DFT results

Task: estimate the VASP (RPBE) result for the Pd$_3$Rh/Pt(111) slab strained by +2% and held at 200 °C.
Answer: ε$_d$ -1.64 eV, lowest second-layer exchange energy -0.33 eV, adsorption energy of CO -1.92 eV, M–CO stretching frequency of atop CO 511 cm^-1 and C–O stretch frequency of on-top CO 2023 cm^-1

Task: estimate the PBE result for ZrTe (P-6m2).
Answer: heat of formation -0.91 eV/atom

Q: What does our DFT code (r2SCAN) give for aluminum-doped GeO$_2$ with a dopant concentration of 10^18.3 cm⁻³, grown at 700 °C with anion share 0.3 and a hydrogen partial pressure of 10^−0.5 bar (remark: hydrogen from H2 or its compound with the anion, whichever gives it the lower chemical potential)?
A: The E$_F$ at 300 K is 0.201 eV, the acceptor level above the valence band maximum is 0.112 eV, the solid solubility as log10(atoms/cm³) is 18.11 and the chemical potential excess over saturation is 0.0647 eV.

Task: estimate the PBE result for the (100) face of Th$_3$Sn$_2$ (P4/mbm).
Answer: E$_{surf}$ 1.19 J m⁻²

Q: What does band alignment in G0W0 (on r2SCAN's bands) give for the (110) surface of Be4TeSe3 (I-42m)?
A: The E$_{vac}$ − E$_{VBM}$ at the G0W0 level is 7.02 eV.

Task: estimate the HSE06 result for CsICl2 (R-3m).
Answer: calculated E$_g$^dir 3.58 eV

Task: estimate the DFT code (PBE) result for Cu/Pd(111), 85 °C, 10000 Pa.
Answer: lowest second-layer exchange energy -0.36 eV, activation energy for O + H 1.11 eV and log10 of the cleaning time in s 1.56

Q: What does drift-diffusion with the PBEsol/HSE06 barrier give for NbN on 1.8 nm HfO2 and 1 nm SiO2, cap plane with 1 Sr, oxygen plane with 3 N, second plane with 2 vacant?
A: The threshold voltage is 0.491 V.

Task: estimate the HSE (33% exact exchange) defect energies in mass action result for ZnTe grown at 1000 °C and anion share 0.4 with P and Be doping concentrations of 10^20.28 and 10^20.5 cm⁻³.
Answer: log10 hole carrier concentration (cm-3) 20.21 and log₁₀ of the charge carried by compensating defects in e per cm³ 19.21

Task: estimate the band alignment in G0W0 (on r2SCAN's bands) result for the (0001) surface of LiMgI3 (P-31m).
Answer: E$_{vac}$ − E$_{VBM}$ at the G0W0 level 6.98 eV and one-shot GW electron affinity at the most stable facet 1.52 eV

Q: What does r2SCAN+rVV10 give for Zn$_2$As$_2$S (P222$_1$)?
A: The volume per atom is 22.2 Å3/atom.

Task: estimate the r²SCAN result for Ir2GeSi (P21/m).
Answer: volume per atom 14.9 Å3/atom

Task: estimate the r²SCAN result for CdZnGeO$_4$ (I2$_1$2$_1$2$_1$).
Answer: heat of formation -1.62 eV/atom

Q: What does VASP (PBE-MBD) give for the CH$_3$(CN) system?
A: The lattice energy (U) is 52.2 kJ mol⁻¹, the molar volume V$_m$ is 36.5 cm³/mol and the volumetric mass density is 1.12 g/cm³.

Task: estimate the HSE (32% exact exchange) result for Al$_{16}$Ga$_{32}$N$_{48}$ containing carbon as an impurity.
Answer: mixing energy with respect to the strain-free binaries 8 meV per cation

Q: What does VASP (RPBE) give for Pt$_3$Au/Rh/Pd(111) under −2% strain?
A: The ε$_d$ is -2.25 eV, the lowest second-layer exchange energy is 0.21 eV, the deviation of OH above the scaling line is 0.20 eV, the overpotential for O₂ reduction is 0.512 V and the HER overpotential is 0.07 V.

Q: What does spin-polarised PBEsol give for the −1.5%-strained Rh/Ni$_1$/Co$_3$/Ir$_2$/Zn$_1$ heterostructure?
A: The WF is 4.62 eV and the ideal work of separation of the cap layer is 5.60 J m⁻².

Task: estimate the RPBE result for Pt3Sn/Re(0001) at +1.5% strain, 180 °C.
Answer: lowest second-layer exchange energy 0.64 eV

Q: What does RPBE give for the (110) surface of TiP2 (I4/mcm)?
A: The ΔE_H (RPBE) is -0.03 eV, the adsorption energy of OH calculated with the RPBE functional is -0.19 eV and the ΔE(*H) − ΔE(*OH) (GGA-RPBE) is 0.16 eV.

Q: What does our DFT code (PBEsol) give for Ge: germanium with 1 O, 2 P and 1 H added, and 2 Ge removed, in charge state +1, structure df5bdb?
A: The net change in energy since the start is 0.47 eV.

Q: What does r2SCAN+rVV10 give for LiCoAs (P4/nmm)?
A: The volume per atom is 13.8 Å3/atom.

Task: estimate the HSE06 defect energies with mass action result for MoS2, doped with 10^19.2 cm⁻³ P and 10^16.6 cm⁻³ O, grown at 1100 °C with anion share 0.55 and 10^−4 bar of hydrogen, annealed at 600 °C (remark: hydrogen from H2 or its compound with the anion, whichever gives it the lower chemical potential; in holes, at the solubility limit).
Answer: log₁₀(doping limit/cm⁻³) 17.40

Task: estimate the DFT code (r2SCAN, Freysoldt) result for 10^18 cm⁻³ Si in AlGaN with 85% Al, grown at 1050 °C and Δμ(N) = −1 eV (remark: the most electrons that any dose of the donor gives).
Answer: log₁₀(doping limit/cm⁻³) 17.25

Task: estimate the DFT code (PBEsol) result for Al2O3: α-Al2O3 with 2 N added and 1 O removed, in charge state −2, structure 2a497b.
Answer: net change in energy since the start -2.05 eV